First-principles data

Crystal; Case; Method; Remark; Result
Ga-Zn-O in the amorphous phase (Ga:Zn at. ratio 1:5); Zn atom (bonded to 4 O at 1.91 to 2.00 Å), defect-free, melt-quenched sample 3; DFT (r2SCAN); "such values missed their lab check; a learned potential made the glass"; "quadrupole coupling C_Q of ⁶⁷Zn 24.0 MHz; field-gradient asymmetry η 0.63"
amorphous In-Ga-Zn oxide (In:Ga:Zn = 5:1:3); "Zn atom (bonded to 3 O; to 5 O without the defect; 3.36 Å from the defect) at interstitial H (charge -1; as H on metal; nearest metals In at 1.8 Å, In at 1.9 Å, Zn at 2.8 Å, Ga at 2.9 Å and Zn at 3.2 Å)"; HSE06 on r2SCAN geometries; "such values missed their lab check; a learned potential made the glass; usually not the lowest form at this charge"; quadrupole coupling C_Q of ⁶⁷Zn 44.5 MHz
In-Ga-Zn oxide (amorphous, 10:1:1 metal atomic ratio); "Zn atom (neighbours O at 1.92, 2.04 and 2.07 Å; H at 1.65 Å; nearest metal Zn at 3.22 Å; 1.65 Å from the defect) at an O vacancy holding one H (charge -1; as H on metal; the missing O was bonded to 3 In and 1 Zn; nearest metals In at 2.1 Å, In at 2.1 Å, Zn at 2.2 Å, In at 2.6 Å and Zn at 3.7 Å)"; HSE06 on r2SCAN geometries; "such values missed their lab check; a learned potential made the glass; it may ionize in a larger cell; metals trap two of the electrons, and in HSE06 such forms are almost never as stable as charge +1"; "quadrupole coupling C_Q of ⁶⁷Zn 28.8 MHz; field-gradient asymmetry η 0.66"
amorphous Ga-Zn oxide (Ga:Zn = 1:2); Zn atom (bonded to 4 O at 1.93 to 2.09 Å) (the lower in coupling of 2 such), defect-free, quenched sample 7; HSE06 on r2SCAN geometries; "such values missed their lab check; a learned potential made the glass"; quadrupole coupling C_Q of ⁶⁷Zn -17.5 MHz
amorphous In-Ga-Zn oxide (In:Ga:Zn = 2:1:3); Zn atom (bonded to 4 O at 1.93 to 2.00 Å), defect-free, quenched sample 6; HSE06 on r2SCAN geometries; "such values missed their lab check; a learned potential made the glass"; quadrupole coupling C_Q of ⁶⁷Zn -20.9 MHz
amorphous-phase InGaZnO4; "Zn atom (bonded to 4 O; 3.75 Å from the defect) at an O vacancy (charge +2; the missing O was bonded to 1 In and 2 Zn; nearest metals Zn at 2.0 Å, In at 2.2 Å, Zn at 2.4 Å, Ga at 2.7 Å and Ga at 2.7 Å)"; DFT (r2SCAN); "such values missed their lab check; a learned potential made the glass; the sign means little, as η is near 1"; "quadrupole coupling C_Q of ⁶⁷Zn 16.1 MHz; field-gradient asymmetry η 0.96"
amorphous In-Ga-Zn oxide (In:Ga:Zn = 2:1:2); Zn atom (bonded to 4 O at 1.87 to 2.23 Å), defect-free, quenched sample 5; DFT (r2SCAN); "such values missed their lab check; a learned potential made the glass"; "quadrupole coupling C_Q of ⁶⁷Zn 31.2 MHz; field-gradient asymmetry η 0.69"
In-Ga-Zn oxide (amorphous, 3:2:1 metal atomic ratio); "Zn atom (bonded to 4 O; 3.69 Å from the defect) at an O vacancy (charge +2; the missing O was bonded to 1 In and 2 Ga; nearest metals Ga at 1.9 Å, Ga at 2.1 Å, In at 2.1 Å, In at 3.3 Å and Ga at 3.5 Å)"; LAK on r2SCAN geometries; "such values missed their lab check; a learned potential made the glass; includes a lasting rearrangement of the glass"; quadrupole coupling C_Q of ⁶⁷Zn 28.9 MHz
In-Ga-Zn oxide (amorphous, 1:3:2 metal atomic ratio); Zn atom (bonded to 4 O at 1.92 to 2.12 Å), defect-free, melt-quenched sample 6; HSE06 on r2SCAN geometries; "such values missed their lab check; a learned potential made the glass"; quadrupole coupling C_Q of ⁶⁷Zn 31.8 MHz
Ga-Zn-O in the amorphous phase (Ga:Zn at. ratio 2:1); "Zn atom (bonded to 4 O; 3.81 Å from the defect) at an O vacancy (charge 0; the missing O was bonded to 2 Ga and 1 Zn; nearest metals Ga at 1.7 Å, Zn at 1.7 Å, Ga at 2.4 Å, Ga at 3.2 Å and Ga at 3.5 Å)"; DFT (r2SCAN); "such values missed their lab check; a learned potential made the glass"; "quadrupole coupling C_Q of ⁶⁷Zn 16.8 MHz; field-gradient asymmetry η 0.16"
In-Ga-Zn oxide (amorphous, 1:3:6 metal atomic ratio); "Zn atom (bonded to 4 O; 2.97 Å from the defect) at interstitial H (charge -1; as a hydroxyl; nearest metals Zn at 2.2 Å, Zn at 2.4 Å, Ga at 2.4 Å, Zn at 2.7 Å and Zn at 2.8 Å)"; DFT (r2SCAN); "such values missed their lab check; a learned potential made the glass; metals trap two of the electrons, and in HSE06 such forms are almost never as stable as charge +1; includes a lasting rearrangement of the glass"; "quadrupole coupling C_Q of ⁶⁷Zn 28.3 MHz; field-gradient asymmetry η 0.17"
In-Ga-Zn oxide (amorphous, 1:1:4 metal atomic ratio); "Zn atom (bonded to 4 O; 3.48 Å from the defect) at an O vacancy (charge 0; the missing O was bonded to 1 In and 2 Zn; nearest metals Zn at 1.6 Å, Zn at 1.7 Å, In at 1.8 Å, Zn at 2.8 Å and In at 3.0 Å)"; HSE06 on r2SCAN geometries; "such values missed their lab check; a learned potential made the glass"; quadrupole coupling C_Q of ⁶⁷Zn 15.2 MHz
amorphous In-Ga-Zn oxide (In:Ga:Zn = 3:1:1); "Zn atom (bonded to 5 O; 2.21 Å from the defect) at an O vacancy (charge +2; the missing O was bonded to 2 In and 2 Zn; nearest metals Zn at 2.2 Å, In at 2.5 Å, Zn at 2.6 Å, In at 2.7 Å and Zn at 3.6 Å)"; HSE06 on r2SCAN geometries; "such values missed their lab check; a learned potential made the glass"; quadrupole coupling C_Q of ⁶⁷Zn 33.1 MHz
In-Zn-O in the amorphous phase (In:Zn at. ratio 1:5); Zn atom (bonded to 4 O at 1.90 to 2.11 Å), defect-free, melt-quenched sample 3; HSE06 on r2SCAN geometries; "such values missed their lab check; a learned potential made the glass"; quadrupole coupling C_Q of ⁶⁷Zn -27.1 MHz
Ga-Zn-O in the amorphous phase (Ga:Zn at. ratio 5:1); Zn atom (bonded to 5 O at 1.92 to 2.27 Å), defect-free, melt-quenched sample 7; HSE06 on r2SCAN geometries; "such values missed their lab check; a learned potential made the glass; the sign means little, as η is near 1"; quadrupole coupling C_Q of ⁶⁷Zn 16.4 MHz
In-Ga-Zn oxide (amorphous, 1:2:1 metal atomic ratio); "Zn atom (bonded to 5 O; to 4 O without the defect; 3.34 Å from the defect) at interstitial H (charge -1; as H on metal; nearest metals Ga at 1.6 Å, Zn at 2.6 Å, Ga at 2.8 Å, Zn at 2.9 Å and In at 3.0 Å)"; DFT (r2SCAN); "such values missed their lab check; a learned potential made the glass; usually not the lowest form at this charge; includes a lasting rearrangement of the glass"; "quadrupole coupling C_Q of ⁶⁷Zn 19.6 MHz; field-gradient asymmetry η 0.85"